Simulation summary

crystal  space group  system  lab value  method  remark  result
orthorhombic Cd$_{2}$ZnSe$_{3}$  Imm2, #44  As substitutional on Se (next to 2 Cd and 2 Zn), 1 in 15  -  BEEF-vdW  doubtful: it includes the strain energy of another functional's geometry  energy of substitution 2.01 eV
tetragonal CuO  I4/m, #87  (100) facet, 6.8 Å film  -  SevenNet-l3i5 (machine-learned potential)  -  γ$_{surf}$ 0.38 J/m^2
triclinic InGa$_{2}$TeSe$_{2}$  P1, #1  neutral Te-site vacancy (next to 3 Ga), 36-atom cell  -  r2SCAN+D3(BJ)  -  mean outward NN displacement Δr around the defect -0.302 Å; maximum host-atom displacement Δr$_{max}$ 0.640 Å
MgZrIrAl  F-43m  Ta substituting for Zr, 1 in 8  -  HSE  doubtful  net magnetic moment of the simulation cell (spin only) 0.250 Bohr magnetons; largest local magnetic moment (spin contribution) 0.030 Bohr magnetons
monoclinic VCr$_{2}$Co$_{3}$Rh$_{2}$  C2/m, #12  -  -  SevenNet-0 (machine-learned potential)  -  arithmetic mean of the Voigt and Reuss shear moduli 49.81 GPa; Hill-averaged Young's modulus 138.8 GPa; highest phonon frequency at q = 0 for the cell used in the calculation 271.7 cm⁻¹; enthalpy of mixing ΔH$_{mix}$ from the I4/mmm end members VCr$_{2}$Rh$_{5}$ and VCr$_{2}$Co$_{5}$ 42.60 meV atom⁻¹; isotropic Poisson ratio (VRH) 0.394; aggregate compressional wave velocity V$_{P}$ 5.554 km/s
tetragonal Al$_{2}$CO  I$\bar{4}$2d, #122  (110) facet, 9.4 Å film  -  LDA  -  ionization potential 5.22 eV
tetragonal TiNi$_{2}$Cu  P4/mmm, #123  neutral Ti on the Ni site, 32-atom cell  -  GGA-PBEsol  -  DOS within ~0.4 eV of E$_{F}$ 0.639 states/eV per atom; spin polarisation near the Fermi level 5.08 %; net magnetic moment of the simulation cell (spin only) 1.897 Bohr magnetons; largest local magnetic moment (spin contribution) 0.601 Bohr magnetons
cubic perovskite MgTlF$_{3}$  -  neutral interstitial Cu atom, 40-atom cell  -  HSE  -  calculated largest gap near E$_{F}$ 2.501 eV; calculated highest occupied to lowest unoccupied eigenvalue gap 0.000 eV
Ba2FeNbO6  Fm-3m  N substituting for O, 1 in 24  -  r²SCAN  not the ground state  net magnetic moment of the simulation cell (spin only) 19 Bohr magnetons; largest local magnetic moment (spin contribution) 4.058 Bohr magnetons
CaF2-type CoSi$_{2}$  -  -  Debye temperature = 520 K (calorimetric, low-temperature specific heat)  PET-OMat-S (machine-learned potential)  -  aggregate compressional wave velocity V$_{P}$ 7.558 km/s; transverse sound velocity v$_{t}$ of the polycrystalline aggregate 3.999 km/s; θ$_{D}$ from elastic constants 568.7 K
CaRhBi  Pnma  (100) surface, 7.3 Å film  -  r2SCAN+SOC  doubtful: it includes the strain energy of another functional's geometry  γ$_{surf}$ 0.76 J/m^2
trigonal Ti$_{2}$SiF$_{2}$  P$\bar{3}$m1, #164  -  -  PBEsol+DMFT  -  maximum long-time d-shell magnetic moment in the paramagnetic phase 0.250 Bohr magnetons; maximum short-time (τ = 0) d-shell moment 1.570 Bohr magnetons; quasiparticle mass enhancement 1/Z 1.298
tetragonal Fe$_{4}$Pd$_{4}$Ni  I4/mmm, #139  (100) facet, 8.0 Å film  -  HSE  doubtful: the cells may be in different spin or electronic states, so their differences needn't come from the stated change  magnetic moment per atom 1.69 μ_B/atom
hexagonal WSi$_{2}$  P6$_{2}$22, #180  P substitutional on Si, 1 in 18  WSi2 (hexagonal, P6222): band gap = 0.4 eV (film, from temperature dependence of resistivity, resistivity versus temperature)  HSE  -  calculated largest gap near E$_{F}$ 0.207 eV; calculated highest occupied to lowest unoccupied eigenvalue gap 0.000 eV
trigonal GaAl$_{3}$N$_{2}$As$_{2}$  P3m1, #156  neutral N-site vacancy (next to 4 Al), 32-atom cell  -  r²SCAN  -  DOS within ~0.4 eV of E$_{F}$ 0.164 states/eV per atom
monoclinic Ca$_{2}$Cu$_{3}$Ga$_{2}$  C2/m, #12  Li substitutional on Ga, 1 in 8  -  r2SCAN+SOC  -  DOS within ~0.4 eV of E$_{F}$ 0.438 states/eV per atom